Simulation summary

Crystal	System	Functional	Remark	ω_harm of the guest (7th highest mode, fixed host) [cm⁻¹]	ω_harm of the guest (8th highest mode, fixed host) [cm⁻¹]	ω_harm of the guest (9th highest mode, fixed host) [cm⁻¹]	ω_harm of the guest (10th highest mode, fixed host) [cm⁻¹]	ω_harm of the guest (11th highest mode, fixed host) [cm⁻¹]
low-density amorphous SiO2 network	one NH3 molecule, single-cell bottleneck, center-to-nearest-atom distance 2.79 Å in the pristine glass, closest approach 2.28 Å between H and O, evaluated at the transition state	r2SCAN+rVV10	the glass is a bond-switching model; what the saddle joins is unconfirmed; the top is approximate, as no saddle converged	270	230	180	160	100